When SiO2 (phase not stated) is measured, the mean surface energy is 0.3 J/m².
Task: estimate the r²SCAN-L result for the (001) face of alpha-cristobalite silica (P4_12_12) (7.0 Å thick).
Answer: surface energy 2.13 J/m²

Task: estimate the LDA result for the (010) face of KZrSe2F (P2_1/m) (7.7 Å thick).
Answer: theoretical band gap 1.92 eV

Q: What does PBEsol give for the (010) face of Ta11W (Cmmm) (6.9 Å thick)?
A: The density of states within about 0.2 eV of the Fermi level is 1.255 states/eV per atom.

Q: What does r2SCAN give for Sb_Te (site 3 of 4) in BeZn7Te8 (Amm2) (dopant: Sb, 6.25%)?
A: The theoretical widest gap near the Fermi level is 1.774 eV and the theoretical gap between filled and empty levels is 0.000 eV.

Task: estimate the DD-r²SCANH result for N substituting for O (site 1 of 2) in La3YO6 (R-3) (1 in 24).
Answer: theoretical widest gap near the Fermi level 3.676 eV, theoretical gap between filled and empty levels 3.676 eV, net spin moment of the cell 1 μB and largest spin moment on one atom 0.792 μB

Task: estimate the LDA result for the (001) face of Hf4TiC2N3 (Immm) (7.9 Å thick) (remark: doubtful: it includes the strain energy of another functional's geometry).
Answer: surface energy 4.43 J/m²

Q: What does r2SCAN give for the (0001) surface of Ta2MoCo9 (P-3m1) (18.6 Å film)?
A: The mean distance to the nearest neighbour is 2.482 Å, the distance between the film's outermost nuclei is 16.47 Å and the shortest distance between two atoms is 2.401 Å.

Task: estimate the PBEsol+SOC result for FePt2 (I4_1/amd).
Answer: density of states within about 0.4 eV of the Fermi level 0.893 states/eV per atom, largest spin moment on one atom 2.952 μB and largest orbital moment on one atom, in size 0.062 μB

Q: What does DD-RSH-CAM give for Sn2CN2O (Pccn)?
A: The theoretical widest gap near the Fermi level is 2.437 eV and the theoretical gap between filled and empty levels is 2.437 eV.

Q: What does SevenNet-l3i5 (machine-learned potential) give for Fe substituting for Zn in Cu2ZnSnS4 (I-42m) (1 in 4)?
A: The substitution energy is 0.90 eV.

Task: estimate the TASK result for a sheet of SnSe5 (C2/m) (4-layer slab).
Answer: ionization potential 5.87 eV

Task: estimate the PET-OMat-S (machine-learned potential) result for Na_Pb (site 1 of 4) in Pb4Sn2Se5Te (P3m1) (1/12 substitution).
Answer: substitution energy -0.90 eV

Q: What does r²SCAN+D3(BJ)-ATM give for Mg2ScGe (P4/mmm)?
A: The density of states within about 0.4 eV of the Fermi level is 0.336 states/eV per atom.

Q: What does PET-MAD-S 1.6 (machine-learned potential) give for S_B in Ta3B2 (P4/mbm) (1/12 substitution)?
A: The substitution energy is 0.46 eV.

Task: estimate the PBEsol result for Cl_S in K2Cd2STe2 (C2/m) (1/4 substitution).
Answer: substitution energy -0.02 eV

Task: estimate the r2SCAN result for LaAu2In (P6_3/mmc).
Answer: density of states within about 0.2 eV of the Fermi level 0.594 states/eV per atom

Q: What does r2SCAN give for the (010) face of PtNi2Cu3 (Cm) (5.2 Å thick) (remark: doubtful)?
A: The work function is 4.61 eV.

Q: What does r²SCAN+SOC give for Nb_Ti^0 (site 2 of 3) in NbTi5C6 (P2/m) (24-atom cell, chemical potentials of the pure elements)?
A: The defect formation energy is 0.58 eV.

Q: What does PET-OMat-S (machine-learned potential) give for In4Ga4Al4P11N (Fmm2)?
A: The energy of formation is -0.39 eV per atom.

In the lab, MoO3 (α) shows a band gap of 3.0 eV (approximate, reported values vary from 2.7 to 3.2 eV).
Task: estimate the B3PW91 result for ε-molybdenum trioxide.
Answer: theoretical widest gap near the Fermi level 3.621 eV and theoretical gap between filled and empty levels 3.621 eV

Q: What does HSE06 give for the (010) face of Ag2CdSiSSe3 (Cm) (8.2 Å thick)?
A: The ionization potential is 6.33 eV.

Q: What does LDA give for Vac_Ba^0 in Ba2RhIr3Sn4 (P-4m2) (30-atom cell, chemical potentials of the pure elements) (remark: doubtful: it includes the strain energy of another functional's geometry)?
A: The defect formation energy is 4.53 eV.

Q: What does PBEsol+SOC give for UMnO4 (Imma) (remark: doubtful: the moment doesn't fit the electron count, so bands are partly filled on this k-mesh)?
A: The largest spin moment on one atom is 4.076 μB and the largest orbital moment on one atom, in size is 0.511 μB.

Task: estimate the PBEsol result for Mn_Ni (site 4 of 5) in Co2Pd7Ni5 (P3m1) (dopant: Mn, 6.67%).
Answer: density of states within about 0.4 eV of the Fermi level 1.357 states/eV per atom, spin polarisation near the Fermi level -54.36 %, net spin moment of the cell 31.26 μB and largest spin moment on one atom 3.456 μB